First-principles data

amorphous InGaZnO₄ cooled from the melt at 270 K/ps, In atom (bonded to 6 O; 3.53 Å from the defect) at interstitial H (charge -1; as H on metal; nearest metals Ga at 1.6 Å, Ga at 2.2 Å, In at 2.2 Å, Ga at 2.8 Å and Zn at 3.0 Å) / LAK on r2SCAN geometries (remark: such values missed their lab check, which had only other elements; a learned potential made the glass; usually not the lowest form at this charge) / quadrupole coupling C_Q of ¹¹⁵In: 226 MHz